Simulation summary

When tetragonal YIn2AlN4 (I4/mmm) is calculated with PBE, the density is 6.658 g/cm³, the mean distance to the nearest neighbour is 2.162 Å, the lattice constant a is 4.732 Å, the lattice constant c is 8.946 Å and the mean distance from the Al site to its 2 nearest neighbours is 1.995 Å.
We ran PBE on trigonal Pb3Ge2Sn (P3m1) and found that its density is 6.954 g/cm³, its mean distance to the nearest neighbour is 2.803 Å, its lattice constant a is 4.590 Å, its lattice constant c is 11.59 Å and its mean distance from the Pb site to its 4 nearest neighbours is 2.896 Å.
We ran PBE on hexagonal InSi2N (P63/mmc) and found that its density is 5.069 g/cm³, its mean distance to the nearest neighbour is 2.348 Å, its lattice constant a is 2.944 Å, its lattice constant c is 16.14 Å and its mean distance from the Si site to its 3 nearest neighbours is 2.149 Å.
When tetragonal Li2FCl (P4/mmm) is calculated with PBEsol, the density is 2.235 g/cm³, the mean distance to the nearest neighbour is 2.297 Å, the lattice constant a is 3.324 Å, the lattice constant c is 4.595 Å and the mean distance from the Li site to its 6 nearest neighbours is 2.333 Å.
When cubic sodium hexachlorotitanate(IV) (Fm-3m) is calculated with PBEsol, the density is 2.387 g/cm³, the mean distance to the nearest neighbour is 2.553 Å, the lattice constant a is 9.484 Å and the mean distance from the Na site to its 12 nearest neighbours is 3.353 Å.
We ran PBEsol on cubic TaMg (Pm-3m) and found that its density is 9.424 g/cm³, its mean distance to the nearest neighbour is 2.864 Å, its lattice constant a is 3.307 Å and its mean distance from the Ta site to its 8 nearest neighbours is 2.864 Å.
When GeSi7 (Pm) is calculated with PBE, the density is 2.688 g/cm³, the mean distance to the nearest neighbour is 2.372 Å, the lattice constant a is 7.777 Å, the lattice constant b is 3.889 Å, the lattice constant c is 11.66 Å and the β of the conventional cell is 109.5 °.
When tetragonal PbBiScTe4 (I-4m2) is calculated with r2SCAN, the density is 6.619 g/cm³, the mean distance to the nearest neighbour is 3.018 Å, the lattice constant a is 6.230 Å, the lattice constant c is 12.56 Å and the mean distance from the Sc site to its 2 nearest neighbours is 2.916 Å.